Within GGA-PBEsol, HfNiSi2(100) surface in Pmn2_1 (thickness t = 5.7 Å) is found to have a surface energy σ of 1.66 J/m².